DFT results

C14H12CoN8 (P-1) by r²SCAN+rVV10 -> electron effective mass along a direction 8° from [100] 5.1 m_e, electron effective mass at 9° from the b axis 30 m_e
Li2ThP2 (P-3m1) by r²SCAN -> in-plane electron effective mass m*_ab 0.67 m_e, electron effective mass m_e* along the c direction 1.1 m_e
Gd4N2SeS2 (C2/m) by r²SCAN -> electron effective mass along the b axis 0.49 m_e, electron effective mass along a direction 16° from [100] 1.9 m_e, electron effective mass at 16° from the normal to the ab plane 5.0 m_e
PbIn2PuO8 (Cmmm) by r²SCAN -> electron effective mass along the a axis 0.70 m_e, electron effective mass m_e* along the c direction 1.1 m_e, electron effective mass along the b axis 1.2 m_e
Na2CdTiO4 (I-4) by r²SCAN -> in-plane electron effective mass m*_ab 0.67 m_e, electron effective mass m_e* along the c direction 0.64 m_e
Ti2Pd2GaBi (I-42d) by r²SCAN -> in-plane electron effective mass m*_ab 0.88 m_e, electron effective mass m_e* along the c direction 1.6 m_e
C8H7BrO4 (P21/c) by r²SCAN+rVV10 -> electron effective mass along the a axis 1.7 m_e, electron effective mass along the b axis 3.0 m_e, electron effective mass perpendicular to the ab plane 8.0 m_e
Cs2Pb2Te2Se (C2/m) by r²SCAN+rVV10 -> electron effective mass along the a axis 0.41 m_e, electron effective mass perpendicular to the ab plane 0.79 m_e, electron effective mass along the b axis 1.6 m_e